First-principles data

compound & case & method & remark & harmonic wavenumber [cm^-1] & ω_harm (D in place of H) [cm^-1] \\
\hline
α-cristobalite SiO2(101) with 4.9 single silanols per nm² & band of the O-H stretch of hydrogen-bonded OH bonded to Hf and Si (one mode per cell) at the reacting site after the step Ge-O-H* + HfCl4 → Ge-O-HfCl3* + HCl (earlier: GeCl4 binds at O-H and loses Cl as HCl, then H2O replaces the grafted group's Cl with OH, releasing HCl (three times)), 1.6 nm² cell & r²SCAN+rVV10 & such values missed their lab check in r2SCAN+rVV10; the product may have lower forms & 3392 & 2472 \\